formula; symmetry; system; theory; remark; result
barium gallium hydride (BaGa2H2); P-3m1, No. 164; relaxed using the r2SCAN functional; LAK; its Fermi surface is small, so slight doping could change this greatly; "ballistic conductance per area (across the (0001) plane) 0.0289 ×10¹⁵ S/m²; ballistic conductance per area (across the (10-10) plane) 0.0367 ×10¹⁵ S/m²; ballistic conductance per area (across the (11-20) plane) 0.0364 ×10¹⁵ S/m²; ballistic conductance per area (across the (10-11) plane) 0.0337 ×10¹⁵ S/m²"
calcium copper germanide (CaCu2Ge2); I4/mmm, No. 139; -; r²SCAN with spin–orbit coupling; not checked against measurements; "ballistic conductance per area (across the (001) plane) 0.689 ×10¹⁵ S/m²; ballistic conductance per area (across the (100) plane) 0.540 ×10¹⁵ S/m²; ballistic conductance per area (across the (110) plane) 0.540 ×10¹⁵ S/m²; ballistic conductance per area (across the (101) plane) 0.572 ×10¹⁵ S/m²; ballistic conductance per area (across the (111) plane) 0.554 ×10¹⁵ S/m²; ballistic conductance per area (mean over all planes) 0.598 ×10¹⁵ S/m²"